crystal & case & method & remark & ΔG°(25 °C) [kJ/mol] \\
\hline
aqueous conversion of [CoF3(H2O)2]⁻ (trigonal bipyramidal, quartet) to [CoF3(H2O)3]⁻ (octahedral, quartet) & balanced with H2O(l) & r2SCAN-D4/SMD//B3LYP-D4 with no outer waters & not checked against measurements & 15.6 \\
aqueous conversion of C3H6NO2S⁻ (singlet, protonated at thiol S) to C3H6NO2S⁻ (singlet, protonated at amine N) & ligand, in any protonation state: L-cysteinate & PBE0-D3(BJ)/SMD//B3LYP-D4 with no outer waters & not checked against measurements & 19.1 \\
aqueous conversion of [ZrF(OH)3(H2O)2] (distorted octahedral, singlet) to [ZrF(OH)3(H2O)3] (pentagonal bipyramidal, singlet) & balanced with H2O(l) & r2SCAN-D4/SMD//B3LYP-D4 with no outer waters & not checked against measurements & 27.2 \\
the aqueous conversion of [Co(C3H6NO2)(H2O)4]⁺ (octahedral, quartet, ligand bound by 1 amine N and 1 carboxyl O) to [Co(C3H6NO2)(H2O)3]⁺ (trigonal bipyramidal, quartet, ligand bound by 1 amine N and 1 carboxyl O) & balanced by liquid water; ligand, in any protonation state: L-alaninate & r2SCAN-D4/SMD//B3LYP-D4 with no outer waters & not checked against measurements & 18.6 \\
the aqueous conversion of [VCl(OH)2(H2O)3] (octahedral, triplet) to [VCl(OH)2(H2O)2] (trigonal bipyramidal, triplet) & balanced by liquid water & ωB97M-V/SMD//B3LYP-D4 with no outer waters & not checked against measurements & 6.4 \\
the aqueous conversion of [Ni(C4H3O6)(H2O)3]⁻ (octahedral, triplet, ligand bound by 1 alcohol O and 2 carboxyl O, protonated at alcohol O) to [Ni(C4H3O6)(H2O)3]⁻ (octahedral, triplet, ligand bound by 1 alcohol O, 1 alcohol OH and 1 carboxyl O, protonated at coordinated alcohol O) & ligand, in any protonation state: L-tartrate & r2SCAN-D4/SMD//B3LYP-D4 with no outer waters & not checked against measurements & 3.8 \\
aqueous conversion of [Co(C2O4)2(H2O)2]²⁻ (octahedral, quartet, ligand bound by 4 carboxyl O) to [Co(C2O4)2(H2O)]²⁻ (trigonal bipyramidal, quartet, ligand bound by 4 carboxyl O) & balanced by liquid water; ligand, in any protonation state: oxalate & PBE0-D3(BJ)/SMD//B3LYP-D4 with no outer waters & not checked against measurements & 2.8 \\
the aqueous conversion of [Hf(H2O)8]⁴⁺ (square antiprismatic, singlet) to [Hf(H2O)9]⁴⁺ (tricapped trigonal prismatic, singlet) & balanced by liquid water & LC-ωPBE-D3(BJ)/SMD//B3LYP-D4 with no outer waters & not checked against measurements & 32.3 \\
aqueous conversion of [Bi(OH)2(H2O)4]⁺ (roughly octahedral, singlet) to [Bi(OH)2(H2O)3]⁺ (square pyramidal, singlet) & balanced with H2O(l) & PBE0-D3(BJ)/SMD//B3LYP-D4 with no outer waters & not checked against measurements & -12.2 \\
aqueous conversion of [In(HO2)3(H2O)3] (octahedral, singlet, ligand bound by 3 O, protonated at O ×3) to [In(HO2)3(H2O)2] (trigonal bipyramidal, singlet, ligand bound by 3 O, protonated at O ×3) & balanced by liquid water; ligand, in any protonation state: peroxide & PBE0-D3(BJ)/SMD//B3LYP-D4 with no outer waters & not checked against measurements & 1.4 \\
aqueous conversion of [Ce(OH)4(H2O)2] (distorted octahedral, singlet) to [Ce(OH)4(H2O)3] (pentagonal bipyramidal, singlet) & balanced with H2O(l) & r2SCAN-D4/SMD//B3LYP-D4 with no outer waters & not checked against measurements & 15.6 \\
the aqueous conversion of [Bi(H2O2)(OH)(H2O)4]²⁺ (distorted pentagonal pyramidal, singlet, ligand bound by 1 OH, protonated at O and coordinated O) to [Bi(HO2)(H2O)5]²⁺ (pentagonal pyramidal, singlet, ligand bound by 1 O, protonated at O) & balanced by liquid water; ligand, in any protonation state: peroxide & PBE0-D3(BJ)/SMD//B3LYP-D4 with no outer waters & not checked against measurements & 0.5 \\
aqueous conversion of [MgCl(OH)(H2O)4] (octahedral, singlet) to [MgCl(OH)(H2O)2] (tetrahedral, singlet) & balanced with H2O(l) & r2SCAN-D4/SMD//B3LYP-D4 with no outer waters & not checked against measurements & 8.1 \\
aqueous conversion of [HfCl2(OH)2(H2O)2] (distorted octahedral, singlet) to [HfCl2(OH)2(H2O)3] (capped octahedral, singlet) & balanced with H2O(l) & r2SCAN-D4/SMD//B3LYP-D4 with no outer waters & not checked against measurements & 25.8 \\
the aqueous conversion of [HfF3(OH)2(H2O)]⁻ (octahedral, singlet) to [HfF3(OH)2]⁻ (trigonal bipyramidal, singlet) & balanced by liquid water & ωB97M-V/SMD//B3LYP-D4 with no outer waters & not checked against measurements & 18.2 \\
the aqueous conversion of [Cu(H3SiO4)2(H2O)4] (octahedral, doublet, ligand bound by 2 O, protonated at O ×6) to [Cu(H3SiO4)2(H2O)3] (square pyramidal, doublet, ligand bound by 2 O, protonated at O ×6) & balanced by liquid water; ligand, in any protonation state: silicate & ωB97M-V/SMD//B3LYP-D4 with no outer waters & not checked against measurements & -11.0 \\